Simulation summary

| Formula | Symmetry | Method | Result |
|---|---|---|---|
| ScBrCl2 | P1 | r²SCAN+D3(BJ) | mean bond length at the Cl site for 2-fold coordination 2.492 Å |
| Br2ICl | C2/m | rVV10 | mean bond length at the Cl site for 2-fold coordination 2.567 Å; mean bond length at the I site for 2-fold coordination 2.726 Å |
| K3Br2ClF6 | C2/m | GGA-PBEsol | mean bond length at the Cl site for 2-fold coordination 1.873 Å; mean bond length at the Br site for 2-fold coordination 1.977 Å |